| compound | space group | system | theory | remark | γ$_{surf}$ [J m⁻²] |
|---|---|---|---|---|---|
| orthorhombic PdPtGeSi | Pmn2$_1$, No. 31 | (100) surface, 3.6 Å thick film | r2SCAN+rVV10 | doubtful: it includes the strain energy of another functional's geometry | 1.28 |
| Cu3Au-type Cu$_3$Pd | - | (111) surface, 8.4 Å thick film | MEAM (force field) | - | 1.29 |